formula & space group & method & atomic volume [Å³/atom] \\
\hline
Ag3VS3Se & R3m & vdW-DF3-opt1 & 25.8 \\